Task: estimate the DFT-PBEsol result for PdPt2Co3O6 (space group C2/m) (+2.4% biaxial strain in the (001) plane, other dimensions held).
Answer: average DOS within approximately ±0.4 eV of the Fermi level 0.311 states/eV per atom, strain energy per atom 17.03 meV per atom and mean in-plane stress (negative in compression) 11.05 GPa

Q: What does DFT-PBE give for tetragonal SrRbBr2I (space group #123)?
A: The hole conductivity effective mass (directional harmonic mean) is 1.602 m_e.

Q: What does DFT (LDA) give for tetragonal Au2SbBi (space group #123)?
A: The V/N is 22.4 Å^3/atom.

Q: What does HSE06@PBE give for trigonal CdGeSb2Se5 (space group #156) (ε_biax = -0.5% in the (0001) plane) (remark: doubtful: the step to a band edge, which was taken from another method's bands, may not hold here)?
A: The calculated energy gap is 0.53 eV.

Task: estimate the revTPSS result for rhombohedral HfRu2CaO6 (space group #155) (remark: doubtful: it includes the strain energy of another functional's geometry).
Answer: enthalpy of formation -1.85 eV atom⁻¹

Task: estimate the hybrid DFT (HSE06) result for monoclinic TiGe2O6 (space group #5).
Answer: calculated smallest direct gap 6.085 eV

Q: What does GLLB-SC give for ScGaN2 (space group P3m1) (+3% biaxial strain in the (11-20) plane, other dimensions held) (remark: doubtful)?
A: The hole conductivity effective mass (directional harmonic mean) is 1.050 m_e.

Task: estimate the SCAN result for monoclinic SnGe3O7 (space group #5).
Answer: calculated energy gap 1.71 eV

Q: What does DFT (LDA) give for orthorhombic AlIn3P4 (space group #47)?
A: The enthalpy of formation is 0.10 eV atom⁻¹.

Q: What does DFT-PBEsol give for rhombohedral TaInK4Cl12 (space group #166) (ε_biax = +3% in the (0001) plane)?
A: The cell length a is 7.255 Å, the lattice parameter c is 34.53 Å, the ρ_calc is 2.777 g/cc, the average nearest-neighbor distance is 2.593 Å, the minimum first-shell coordination distance d_min of Ta is 2.357 Å and the first-shell Ta bond distance (max.) is 2.357 Å.

Task: estimate the DFT (LDA) result for tetragonal Li3PS2Se2 (space group #113) (29% unlike-species pairs, Cmm2 ordering) (remark: doubtful: the cells may differ in a second way, such as a distortion that only some of them made, so their differences needn't come from the stated change).
Answer: enthalpy of formation -0.89 eV atom⁻¹

Q: What does DFT (r2SCAN) give for monoclinic TiZr2SSe5 (space group #8) (at 4 gigapascals)?
A: The calculated energy gap is 0.00 eV.